Simulation summary

Within r2SCAN+rVV10, the tetragonal (P42/nmc) phase of HfO2 doped with Ag on 6.25% of cation sites, with 4.69% of the O sites vacant for charge compensation (fully relaxed Hf30Ag2O61 supercell, one special quasi-random structure) (remark: not checked against measurements; the tetragonal cell is distorted, and is tetragonal only on average) is found to have a BH of 212 GPa and an isotropic aggregate shear modulus, (GV + GR)/2 of 79 GPa.
the reaction ZrCp2Cl2* + Si* → ZrCp2Cl* + SiCl* on Si-terminated ZrSi2(021) (axes c < a < b) was studied in r2SCAN+rVV10//rev-vdW-DF2 (remark: the same calculation in rev-vdW-DF2 missed its lab check; the barrier may be far too high, as the path may not begin at the reactant's lowest pose), where its reaction barrier referenced to the separately adsorbed reactants equals 0.72 eV.
a regular N atom (as a self-trapping site) near the interface of SiO2 on Si3N4 (a-Si3N4 side, 3.1 Å from interface 1, site with 3 Si nearest neighbors) was studied in HSE06 (remark: one site in one model; this method missed its lab check), where its thermodynamic charge-state transition energy (0/-1) measured from the valence band top of amorphous Si3N4 equals 3.36 eV, its (0/-1) charge transition level below the CBM of amorphous Si3N4 equals 1.08 eV, its thermodynamic charge-state transition energy (0/-1) measured from the valence band top of amorphous SiO2 equals 5.78 eV and its (0/-1) charge transition level below the CBM of amorphous SiO2 equals 1.70 eV.
WOF4/N(CH3)2-covered tetragonal WSi2(112) (Si-terminated, 3.2 N(CH3)2/nm²) (1.24 nm² surface supercell) was studied in optB88-vdW//rev-vdW-DF2 (remark: the same calculation in rev-vdW-DF2 missed its lab check on clean surfaces), where its adsorption energy E_ads (negative = bound) equals -0.93 eV and its adsorption energy penalty vs. the clean surface (positive = weaker binding) equals -0.23 eV.
COOH adsorbed on Ru(0001) precovered with 1.3 hfac per nm² (1.59 nm² cell, hfac: hexafluoroacetylacetonate) was studied in r2SCAN+rVV10//rev-vdW-DF2 (remark: the same calculation in rev-vdW-DF2 missed its lab check on clean surfaces), where its formation energy referenced to gas-phase H2O, CH4 and H2 equals 1.03 eV.
Within rev-vdW-DF2//r2SCAN+rVV10, the reaction Si2H5* + H* → SiH2* + SiH4(g) (elimination from an adsorbed fragment; the group's SiH3 leaves with the other site's H) at two bonded surface atoms (Ge-Si2H5 and Ge-H) on otherwise H-covered Ge(110) (1.36 nm² cell) (remark: not checked against measurements; other bonds change too) is found to have a reverse activation energy from the adsorbed products of 0.94 eV.
The reaction O-H* + Si2Cl6 → O-Si(SiCl3)Cl2* + HCl (first ligand exchange; SiCl3 = trichlorosilyl) on chlorinated alpha-Al2O3(0001), terminal Cl at 5.1 per nm² and bridging OH at 5.1 per nm² (1.37 nm² surface cell) was studied in r2SCAN+rVV10, where its shift in the cell's dipole toward the vacuum after the step and purge of any gaseous product, referenced to the pre-step surface equals -0.03 e Å.
Hf-site C in CdI2-type hafnium(IV) sulfide was studied in HSE06, where its trap level Et − Ev (2+/0) equals 0.41 eV, its trap depth Ec − Et (2+/0) equals 1.45 eV, its trap level Et − Ev (0/2-) equals 1.55 eV and its trap depth Ec − Et (0/2-) equals 0.31 eV.
An ordered monolayer of the amine C10H6F17N (R-NH2 → RNH2*, R = 1H,1H,2H,2H-perfluorodecyl) on pristine (001) facet of monoclinic-phase ZrO2 (2.48 molecules/nm², 2 per cell) was studied in BEEF-vdW on rev-vdW-DF2 geometries (remark: this kind of calculation missed its lab check; such changes were mostly too negative; the surface may rebuild to a lower form; includes a rearrangement of the surface), where its coating-induced work function change Δφ from the vacuum level shift under flat-band conditions equals -0.77 eV.
Within r2SCAN+rVV10, the etch step (*O)3SiF + Cl(g) → (*O)2SiClF + *O• (Cl• breaking the Si-O back bond, from the Si side) on a-SiO2 with an areal fluorine density of 4.1×10¹⁴ cm⁻² (site with one Si atom initially bonded to one F (1.56 Å) and three O (1.61, 1.62, 1.63 Å), 1.45 nm² surface cell) (remark: one patch of a glass that a learned potential made; one site of one small amorphous model; the surface is metastable, as it has a lower form) is found to have a d_Si-Cl (new bond, product) of 2.00 angstrom.
An ordered monolayer of the sulfonic acid C10H5F17O3S (R-SO3H → RSO3* + ½ H2, R = 1H,1H,2H,2H-perfluorodecyl) on pristine (110) facet of Mo (2.38 molecules/nm², 1 per cell) was studied in r2SCAN+rVV10 on rev-vdW-DF2 geometries (remark: not checked against measurements), where its average reaction energy per adsorbate (uncoated surface and gas as reference, negative = favourable) equals -3.44 eV and its work function of the unfunctionalized surface equals 4.76 eV.
Within binary-encounter-Bethe (BEB) theory on G0W0 levels//ωB97X-D3(BJ), gaseous AlHEt (name: ethylhydridoaluminium) (remark: not checked against measurements) is found to have an electron-impact total ionization cross section (TICS) at 8 eV of 0.0834 Å², an electron-impact total ionization cross section (TICS) at 10 eV of 0.511 Å², an electron-impact total ionization cross section (TICS) at 12 eV of 1.15 Å², an electron-impact total ionization cross section (TICS) at 15 eV of 2.50 Å², an electron-impact total ionization cross section (TICS) at 20 eV of 5.05 Å² and an electron-impact total ionization cross section (TICS) at 30 eV of 8.23 Å².